Calculated properties

Hf$_{2}$ZrN$_{2}$(11$\bar{2}$0) surface (space group R3m), t$_{film}$ = 8.0 Å / vdW-DF-cx / density of states within about 0.2 eV of the Fermi energy 0.713 states/eV per atom
Ba2Au3Zn4Sn (space group C222) / r2SCAN+SOC / density of states within about 0.4 eV of the Fermi energy 0.458 states/eV per atom